Calculated properties

- N<sub>4</sub>NbTi<sub>2</sub>V (Pmmm): r²SCAN+rVV10 DOS within ~0.4 eV of E<sub>F</sub> 0.554 states/eV per atom